Q: What does r²SCAN+rVV10 give for the etch step CF4(g) → CF3 (on 1 O) + F (on 1 Ge) (CF4 breaking its C-F bond) on bare rutile GeO2(110) (1.07 nm² cell) (remark: sensitive to the slab's thickness)?
A: The F-C distance at the transition state (a bond that the reaction breaks) is 2.29 Å.

Q: What does DFT (PBEsol) give for the band of the symmetric N-C stretch of CH3 bonded to N (mixed with the bend of OH bonded to two Al; rock of CH3 bonded to N; one mode per cell) at the reacting site before the step O-H* + O-SiMe2(NMe2)* → (O)2SiMe2* + HNMe2 (earlier: SiMe2(NMe2)2 binds at O-H and loses NMe2 as HNMe2) on hydroxylated α-Al<sub>2</sub>O<sub>3</sub>(0001) (15.3 bridging OH/nm²) (supercell cross-section 1.4 nm²) (remark: not checked against measurements)?
A: The infrared intensity (per cell, field normal to the surface) is 25 km/mol.